DFT results

Ti3VN4 [Pm-3m]
functional: HSE
calculated band-gap energy: 0.00 eV

CaYCuAu [Amm2]
functional: r²SCAN
Y 4d electron count per atom (filled states): 2.2
band center ε_4d − EF of occupied Y states: -2.00 eV
Cu 3d electron count per atom (filled states): 9.8
band center ε_3d − EF of occupied Cu states: -3.05 eV
Au 5d electron count per atom (filled states): 9.7
band center ε_5d − EF of occupied Au states: -5.24 eV

LaPt2Ga [P63/mmc]
functional: r²SCAN
N(EF): 0.43 per eV per atom

RbNa2BeF6 [C2/c]
functional: r²SCAN
calculated band-gap energy: 1.69 eV